First-principles data

Pd2Cu(105) [#139] was studied in r2SCAN, where its work function Φ equals 4.97 eV.

TiVO4 [#65] was studied in r2SCAN, where its calculated minimum direct band gap equals 0.52 eV.

Ta2Fe3AlSb [#160] was studied in r2SCAN, where its mass per unit volume equals 11.01 g/cm3, its ΔE vs. competing phases equals 95 meV atom⁻¹ and its atomisation energy per atom equals 5.28 eV/atom.

Within r2SCANh, Bi2MnO4 [P42/mbc] is found to have a net magnetization of 0.00 Bohr magnetons per atom.